First-principles data

* 4H-SiC, C_{Si}–Mg_{Si} complex, 4H polytype, charge 0, spin 1, on the hexagonal site of Si and the quasi-cubic site of Si, about C1 symmetry, nucleus: C with 3 Si at 1.85 Å and 1 Mg at 2.17 Å, 3.15 Å from the atom with the most spin: PBEsol on HSE06 geometries (remark: the ground state is unsure) A_iso(¹³C) 11.5 MHz, ¹³C anisotropic hyperfine parameter b (A∥ = a + 2b) 15.1 MHz, site spin magnetisation (Voronoi-cell integration) 0.325 electrons
* cubic diamond (C), As_{C}–Cᵢ complex, charge +2, spin 1/2, about Cs symmetry, nucleus: C with 3 C at 1.31 to 1.40 Å, part of the defect, 1.31 Å from the atom with the most spin: PBEsol on HSE06 geometries A_iso(¹³C) -18.2 MHz, ¹³C anisotropic hyperfine parameter b (A∥ = a + 2b) -2.06 MHz, site spin magnetisation (Voronoi-cell integration) 0.007 electrons